Simulation summary

When Ti₂MoFe₆ (P3m1, trigonal) is calculated with r²SCAN, the maximum atomic magnetic moment μ_max is 2.66 μB, the spontaneous magnetization is 1.22 T and the absolute spin polarisation at the Fermi level is 4 %.
When LaMnF6 (P-1) is calculated with r2SCAN+U (remark: the magnetic order is undecided), the maximum atomic magnetic moment μ_max is 3.32 μB, the spontaneous magnetization is 0.42 T and the energy gain of the FM state over the most stable alternative spin configuration is 0.0 meV per magnetic atom.
We ran r²SCAN on CoPd₂Au₆Zn₉ (P3̄1m, trigonal) and found that its maximum atomic magnetic moment μ_max is 1.80 μB, its spontaneous magnetization is 0.08 T, its absolute spin polarisation at the Fermi level is 3 % and its energy gain of the FM state over the most stable alternative spin configuration is 15 meV per magnetic atom.
When HgReCl₆ (P3₁12, trigonal) is calculated with r2SCAN+rVV10, the maximum atomic magnetic moment μ_max is 1.75 μB, the spontaneous magnetization is 0.00 T and the energy gain of the FM state over the most stable alternative spin configuration is -40 meV per magnetic atom.
When FeMoO₃ (P1̄, triclinic) is calculated with r2SCAN+U, the maximum atomic magnetic moment μ_max is 3.38 μB, the spontaneous magnetization is 0.00 T and the energy gain of the FM state over the most stable alternative spin configuration is -71 meV per magnetic atom.
When Zr2S5 (R-3m) is calculated with r2SCAN+rVV10, the maximum atomic magnetic moment μ_max is 0.14 μB, the spontaneous magnetization is 0.00 T, the absolute spin polarisation at the Fermi level is 0.00 % and the energy gain of the FM state over the most stable alternative spin configuration is -4 meV per magnetic atom.
When FeRu₂Pd (P6̄m2, hexagonal) is calculated with r²SCAN, the maximum atomic magnetic moment μ_max is 2.76 μB, the spontaneous magnetization is 0.00 T, the absolute spin polarisation at the Fermi level is 0.00 % and the energy gain of the FM state over the most stable alternative spin configuration is -135 meV per magnetic atom.
We ran r²SCAN on Y₅Si₂ (C2/c, monoclinic) and found that its maximum atomic magnetic moment μ_max is 0.20 μB, its spontaneous magnetization is 0.00 T, its absolute spin polarisation at the Fermi level is 0.00 % and its energy gain of the FM state over the most stable alternative spin configuration is -7 meV per magnetic atom.